| Formula | Space group | System | Theory | Remark | Result | measured |
|---|---|---|---|---|---|---|
| FeIn2S4 | I-4, no. 82 | -0.5% isotropic strain within the (110) plane | DFT-r2SCAN | - | c 10.94 Å; density 4.046 g cm⁻³; mean nearest-neighbour (NN) spacing 2.375 Å; distance from iron to the closest atom in its first coordination shell 2.332 Å; longest Fe bond length in the first coordination shell 2.335 Å; lattice strain Δd/d_0 of the (110) planes 0.257 % | unstrained FeIn2S4 (indite, Fd-3m): density 4.67 g/cm³ |
| TiWPt2Si2 | P21/m | - | DFT-r2SCAN | - | volume per atom 14.7 Å³/atom | - |
| Ti2Si2O7 | C2/m, no. 12 | lattice fixed to that of Sc2Si2O7 | MVS | - | total magnetic moment per atom 0.18 μB/atom | - |
| Mg2NiSe4 | Imma, no. 74 | - | DFT-PBEsol | doubtful: it relaxed to a cell whose proportions differ from the given one's by over 8% | N(E) within ~0.4 eV of E_F 0.493 states/eV per atom | - |